First-principles data

At the optB88-vdW//r2SCAN+rVV10 level, the reaction MoO2Cl2 → MoO2Cl2* (between the inhibitors) at a full inhibitor layer of acetylacetone (enol) (bound by Hacac → C5H7O2* + ½ H2; 2.7 per nm²) on clean W(110) surface (lateral cell area: 1.48 nm²) (remark: not checked against measurements; the top may be a constrained point on the way into the layer) shows a transition-state energy relative to the separated reactants of -0.20 eV and an energy barrier with respect to the adsorbed state of 0.49 eV.
At the r2SCAN+rVV10 level, the reaction O-H* + MoCl5 → O-MoCl4* + HCl at a full inhibitor layer of ethanol (bound by EtOH + OH* → C2H5O* + H2O; 3.4 per nm²) on a-SiO2 (4.1 OH/nm²) (lateral cell area: 1.45 nm²) (remark: not checked against measurements; one patch of a glass that a learned potential made; the slab has a lower form) shows a transition-state energy relative to the separated reactants of 1.21 eV, an energy barrier with respect to the adsorbed state of 1.83 eV and a shift of the transition-state energy by the inhibitor, inhibited less uninhibited surface, each at its best site of 1.62 eV.
At the r2SCAN+rVV10 level, the reaction Ru(tmm)(CO)3 → Ru(tmm)(CO)2* + CO* (Ru(tmm)(CO)3 = tricarbonyl(trimethylenemethane)ruthenium) at a full inhibitor layer of hexanethiol (bound by HexSH → C6H13S* + ½ H2; 5.7 per nm²), less one molecule per cell, on bare Ru(0001) (1.57 nm² cell) (remark: not checked against measurements; the inhibitors move aside, over an unknown barrier; the top may be a constrained point on the way into the layer) shows a transition-state energy relative to the separated reactants of 0.46 eV and a shift of the transition-state energy by the inhibitor, inhibited less uninhibited surface, each at its best site of 4.40 eV.
At the rev-vdW-DF2//r2SCAN+rVV10 level, the reaction MoF6 → MoF6* (between the inhibitors) at a full inhibitor layer of butanethiol (bound by BuSH → C4H9S* + ½ H2; 5.6 per nm²), less one molecule per cell, on pristine (100) surface of TiN (lateral cell area: 1.78 nm²) (remark: not checked against measurements; the inhibitors move aside, over an unknown barrier; the reference layer relaxed to a lower form; the top may be a constrained point on the way into the layer) shows a transition-state energy relative to the separated reactants of -0.72 eV.
According to r2SCAN+rVV10, the reaction O-H* + Mo(MeCp)(CO)2(NO) → O-Mo(CO)2(NO)* + MeCpH (Mo(MeCp)(CO)2(NO) = dicarbonyl(methylcyclopentadienyl)(nitrosyl)molybdenum) at a full inhibitor layer of bis(dimethylamino)dimethylsilane (bound by SiMe2(NMe2)2 + H* → SiC4H12N* + C2H7N; 1.8 per nm²) on a-Al2O3 (7.2 OH/nm²) (lateral cell area: 1.11 nm²) (remark: not checked against measurements; an unconfirmed saddle; one patch of a glass that a learned potential made; the slab has a lower form) has a transition-state energy relative to the separated reactants of 1.63 eV, an energy barrier with respect to the adsorbed state of 2.27 eV and a shift of the transition-state energy by the inhibitor, inhibited less uninhibited surface, each at its best site of 1.44 eV.
According to rev-vdW-DF2//r2SCAN+rVV10, the reaction [C5H7O2]* + HfCp(NMe2)3 → NMe2* + [C5H7O2]Hf(C5H5)(NMe2)2 (HfCp(NMe2)3 = (cyclopentadienyl)tris(dimethylamido)hafnium) at a full inhibitor layer of acetylacetone (enol) (bound by Hacac + NH2* → C5H7O2* + NH3; 3.4 per nm²), less one molecule per cell, on amorphous Si3N4 with surface densities of 4.3 NH2 and 4.3 NH per nm² (lateral cell area: 1.16 nm²) (remark: not checked against measurements; from a constrained structure, not a true saddle; its edge-sharing tetrahedra may be unusually reactive; one patch of a glass that a learned potential made; the slab has a lower form) has a transition-state energy relative to the separated reactants of 3.64 eV and an energy barrier with respect to the adsorbed state of 4.42 eV.
At the optB88-vdW//r2SCAN+rVV10 level, the reaction O-[C3H9Si]* + Hf(NMe2)4 → O-Hf(NMe2)3* + [C3H9Si]NMe2 (Hf(NMe2)4 = tetrakis(dimethylamido)hafnium) at a full inhibitor layer of (dimethylamino)trimethylsilane (bound by SiMe3(NMe2) + H* → SiC3H9* + C2H7N; 3.0 per nm²), less one molecule per cell, on hydroxylated ZrO2(-111) in the monoclinic phase, with 4.5 bridging OH/nm² (lateral cell area: 1.33 nm²) (remark: not checked against measurements; from a constrained structure, not a true saddle) shows a transition-state energy relative to the separated reactants of 1.00 eV and an energy barrier with respect to the adsorbed state of 1.95 eV.
At the HSE06-D3(BJ)//r2SCAN+rVV10 level, the reaction [C2H3O2]* + Hf(MeCp)2Me(OMe) → Me* + [C2H3O2]Hf(MeCp)2(OMe)* (Hf(MeCp)2Me(OMe) = methoxo(methyl)bis(methylcyclopentadienyl)hafnium) at a full inhibitor layer of acetic acid (bound by AcOH + OH* → C2H3O2* + H2O; 6.7 per nm²), less one molecule per cell, on a-HfO2 (6.7 OH/nm²) (lateral cell area: 1.19 nm²) (remark: not checked against measurements; one patch of a glass that a learned potential made) shows a transition-state energy relative to the separated reactants of 1.05 eV, an energy barrier with respect to the adsorbed state of 1.88 eV and a reaction energy from the separated reactants to the adsorbed products of 0.50 eV.